1. cubic V6PtAl (space group Pm-3, #200), neutral antisite Al on the Pt sublattice, 32-site supercell, all Δμ = 0 relative to the elemental phases: DFT-r2SCAN formation energy 1.29 eV
2. ZrRh (space group Cmcm): optPBE-vdW formation energy -0.84 eV per atom
3. A15 V3Au: DFT (LDA) density of states within about 0.4 eV of the Fermi level 1.375 states/eV per atom
4. Nb3V3GeSi2 (space group P-62m): SevenNet-l3i5 (machine-learned potential) volume 15.0 Å³ per atom
5. monoclinic Au5Zn2Al2(001) surface (space group C2/m, #12), film 15.5 angstroms in thickness: DFT-HSE06 (remark: doubtful: it includes the strain energy of another functional's geometry) surface energy 0.68 J/m²
6. monoclinic Lu3In3Te5Se (space group Cm, #8): DFT-HSE06 density 6.721 g/cm³, mean distance to the nearest neighbour 3.043 Å, lattice constant a 7.419 Å, lattice constant b 12.83 Å, lattice constant c 8.597 Å, β of the conventional cell 106.7 °
7. Ti2Ni (space group Fd-3m), Pt substituting for Ni, 1 in 8: MS1 density of states within about 0.4 eV of the Fermi level 1.119 states/eV per atom
8. LaGaAl3 (space group I4mm), neutral La-on-Al antisite (4-fold site), 45-atom cell: OFR2 density of states within about 0.4 eV of the Fermi level 0.472 states/eV per atom